| Compound | Space group | Case | Theory | Remark | Result |
|---|---|---|---|---|---|
| YNi3Al9 | R32, #155 | (0001) facet, terminated by half a layer of Al, with 3 Al and 3 Ni beneath | DFT-r2SCAN | - | electron work function 4.01 eV |
| CaMn2P2 | P-3m1, #164 | (10-10) facet, MnP-terminated, with Ca beneath | DFT-r2SCAN | - | filled surface-state level above E_v 0.29 eV; direction-averaged surface stress (tensile positive) 0.9 N/m |
| GaAs | - | defect pair of substitutional In on the Ga site and substitutional Cu on the Ga site | DFT-r2SCAN | - | minimum energy found with respect to the nearest pair for charge -2 and defect–defect distance 5.67 Å -0.01 eV |
| Cu2HfTe2Se | C2/m, #12 | Se on the Te site, 4i site at (0.42, 0, 0.63), under the growth conditions most favorable for the defect | r2SCAN with HSE06 band edges | - | E_form at the VBM (q = 0) 0.16 eV |
| NiPtF6 | R-3 | (10-14) surface, ending in half a plane of F over half a plane of F and NiPtF2 | r2SCAN+U | - | specific surface energy 0.90 J/m^2 |
| SrMgP3O2N5 | P21/c | O vacancy, site 4e at 0.28 0.55 0.45 | r2SCAN with HSE06 band edges | further charges may be stable | emission bandwidth at room temperature for electron capture by a center of charge +1 0.81 eV |
| Tb6IrBr10 | P-1, #2 | (11-3) facet, terminated by 4 Br (out of Tb4IrBr10), with Tb, Tb4IrBr6 (out of Tb4IrBr10) and Tb beneath | r2SCAN+rVV10 | - | specific surface energy 0.38 J/m^2 |
| CeCoAl | C2/m, #12 | (001) facet, Ce-terminated, with CoAl beneath | DFT-r2SCAN | - | electron work function 2.52 eV |